Computed values

WRe3S3Se5 (Pm) was studied in PBE+D3(BJ), where its mean distance from the Re site to its 6 nearest neighbours equals 2.478 Å.
ReMoS2Se2 (Pm) was studied in PBE+D3(BJ), where its mean distance from the Re site to its 6 nearest neighbours equals 2.463 Å.